DFT results

1. MgPd3In2 in P-3m1: r²SCAN PDOS(EF) of palladium 4d orbitals per eV per atom of Pd 0.22, PDOS(EF) of indium 5s orbitals per eV per atom of In 0.082, PDOS(EF) of indium 5p orbitals per eV per atom of In 0.42
2. Sr2PdPt3Zn4 in No. 115: r²SCAN PDOS(EF) of strontium 4d orbitals per eV per atom of Sr 0.32, PDOS(EF) of palladium 4d orbitals per eV per atom of Pd 0.18, PDOS(EF) of platinum 5d orbitals per eV per atom of Pt 0.15, PDOS(EF) of zinc 3d orbitals per eV per atom of Zn 0.007
3. Ag2BiAsTe4 in No. 10: r²SCAN+rVV10 PDOS(EF) of silver 4d orbitals per eV per atom of Ag 0.056, PDOS(EF) of bismuth 6s orbitals per eV per atom of Bi 0.061, PDOS(EF) of bismuth 6p orbitals per eV per atom of Bi 0.045, PDOS(EF) of arsenic 4s orbitals per eV per atom of As 0.026, PDOS(EF) of arsenic 4p orbitals per eV per atom of As 0.16, PDOS(EF) of tellurium 5s orbitals per eV per atom of Te 0.007
4. Pd8GaBi2 in No. 12: r²SCAN PDOS(EF) of palladium 4d orbitals per eV per atom of Pd 0.26, PDOS(EF) of gallium 4s orbitals per eV per atom of Ga 0.059, PDOS(EF) of gallium 4p orbitals per eV per atom of Ga 0.28, PDOS(EF) of bismuth 6s orbitals per eV per atom of Bi 0.061, PDOS(EF) of bismuth 6p orbitals per eV per atom of Bi 0.42
5. Ca2RhIn3 in P63/mmc: r²SCAN PDOS(EF) of calcium 3d orbitals per eV per atom of Ca 0.33, PDOS(EF) of rhodium 4d orbitals per eV per atom of Rh 0.50, PDOS(EF) of indium 5s orbitals per eV per atom of In 0.036, PDOS(EF) of indium 5p orbitals per eV per atom of In 0.48
6. CaPtP in No. 109: r²SCAN PDOS(EF) of calcium 3d orbitals per eV per atom of Ca 0.17, PDOS(EF) of platinum 5d orbitals per eV per atom of Pt 0.32, PDOS(EF) of phosphorus 3p orbitals per eV per atom of P 0.45
7. La2IrZn in No. 38: r²SCAN PDOS(EF) of lanthanum 5d orbitals per eV per atom of La 0.92, PDOS(EF) of lanthanum 4f orbitals per eV per atom of La 0.082, PDOS(EF) of iridium 5d orbitals per eV per atom of Ir 0.24, PDOS(EF) of zinc 3d orbitals per eV per atom of Zn 0.012
8. Mg3Pd2Al in No. 227: r²SCAN PDOS(EF) of palladium 4d orbitals per eV per atom of Pd 0.19, PDOS(EF) of aluminum 3p orbitals per eV per atom of Al 0.66
9. Y2In2AlSn3 in No. 47: r²SCAN PDOS(EF) of yttrium 4d orbitals per eV per atom of Y 0.44, PDOS(EF) of indium 5s orbitals per eV per atom of In 0.10, PDOS(EF) of indium 5p orbitals per eV per atom of In 0.27, PDOS(EF) of aluminum 3p orbitals per eV per atom of Al 0.32, PDOS(EF) of tin 5s orbitals per eV per atom of Sn 0.078, PDOS(EF) of tin 5p orbitals per eV per atom of Sn 0.30
10. Ca5Si3F in I4/mcm: r²SCAN PDOS(EF) of calcium 3d orbitals per eV per atom of Ca 0.23, PDOS(EF) of silicon 3p orbitals per eV per atom of Si 0.61, PDOS(EF) of fluorine 2p orbitals per eV per atom of F 0.006
11. Ag6AuSb in No. 123: r²SCAN PDOS(EF) of silver 4d orbitals per eV per atom of Ag 0.049, PDOS(EF) of gold 5d orbitals per eV per atom of Au 0.062, PDOS(EF) of antimony 5s orbitals per eV per atom of Sb 0.068, PDOS(EF) of antimony 5p orbitals per eV per atom of Sb 0.61
12. La4CeN5 in No. 79: r²SCAN PDOS(EF) of lanthanum 5d orbitals per eV per atom of La 0.38, PDOS(EF) of lanthanum 4f orbitals per eV per atom of La 0.030, PDOS(EF) of cerium 5d orbitals per eV per atom of Ce 0.16, PDOS(EF) of cerium 4f orbitals per eV per atom of Ce 1.23, PDOS(EF) of nitrogen 2p orbitals per eV per atom of N 0.030
13. TiRh2 in No. 62: r²SCAN PDOS(EF) of titanium 3d orbitals per eV per atom of Ti 0.21, PDOS(EF) of rhodium 4d orbitals per eV per atom of Rh 0.52
14. Sr3In7Ga4 in No. 12: r²SCAN PDOS(EF) of strontium 4d orbitals per eV per atom of Sr 0.30, PDOS(EF) of indium 5s orbitals per eV per atom of In 0.10, PDOS(EF) of indium 5p orbitals per eV per atom of In 0.24, PDOS(EF) of gallium 4s orbitals per eV per atom of Ga 0.055, PDOS(EF) of gallium 4p orbitals per eV per atom of Ga 0.26
15. PrAu3Al7 in No. 167: r²SCAN PDOS(EF) of praseodymium 5d orbitals per eV per atom of Pr 0.30, PDOS(EF) of gold 5d orbitals per eV per atom of Au 0.037, PDOS(EF) of aluminum 3p orbitals per eV per atom of Al 0.16
16. Hf3O in R32: r²SCAN PDOS(EF) of hafnium 5d orbitals per eV per atom of Hf 0.36, PDOS(EF) of oxygen 2p orbitals per eV per atom of O 0.022
17. Zr3Al2 in No. 127: r²SCAN PDOS(EF) of zirconium 4d orbitals per eV per atom of Zr 1.31, PDOS(EF) of aluminum 3p orbitals per eV per atom of Al 0.22
18. Ba2Mg4ZnGa3 in No. 115: r²SCAN PDOS(EF) of barium 5d orbitals per eV per atom of Ba 1.12, PDOS(EF) of zinc 3d orbitals per eV per atom of Zn 0.005, PDOS(EF) of gallium 4s orbitals per eV per atom of Ga 0.034, PDOS(EF) of gallium 4p orbitals per eV per atom of Ga 0.97
19. MgHf2ZrN4 in No. 74: r²SCAN PDOS(EF) of hafnium 5d orbitals per eV per atom of Hf 0.34, PDOS(EF) of zirconium 4d orbitals per eV per atom of Zr 0.56, PDOS(EF) of nitrogen 2p orbitals per eV per atom of N 0.088
20. Ti2BiSb in No. 57: r²SCAN PDOS(EF) of titanium 3d orbitals per eV per atom of Ti 1.23, PDOS(EF) of bismuth 6s orbitals per eV per atom of Bi 0.001, PDOS(EF) of bismuth 6p orbitals per eV per atom of Bi 0.049, PDOS(EF) of antimony 5s orbitals per eV per atom of Sb 0.002, PDOS(EF) of antimony 5p orbitals per eV per atom of Sb 0.033
21. Sc2Zr in No. 12: r²SCAN PDOS(EF) of scandium 3d orbitals per eV per atom of Sc 0.69, PDOS(EF) of zirconium 4d orbitals per eV per atom of Zr 0.73
22. ScRh3As2 in No. 12: r²SCAN PDOS(EF) of scandium 3d orbitals per eV per atom of Sc 0.35, PDOS(EF) of rhodium 4d orbitals per eV per atom of Rh 0.36, PDOS(EF) of arsenic 4s orbitals per eV per atom of As 0.019, PDOS(EF) of arsenic 4p orbitals per eV per atom of As 0.16
23. Sr2Pt4GaAl3 in P-4m2: r²SCAN PDOS(EF) of strontium 4d orbitals per eV per atom of Sr 0.40, PDOS(EF) of platinum 5d orbitals per eV per atom of Pt 0.28, PDOS(EF) of gallium 4s orbitals per eV per atom of Ga 0.053, PDOS(EF) of gallium 4p orbitals per eV per atom of Ga 0.59, PDOS(EF) of aluminum 3p orbitals per eV per atom of Al 0.42
24. Li3Si9B36C in No. 160: r²SCAN PDOS(EF) of silicon 3p orbitals per eV per atom of Si 0.59, PDOS(EF) of boron 2p orbitals per eV per atom of B 0.19, PDOS(EF) of carbon 2p orbitals per eV per atom of C 0.39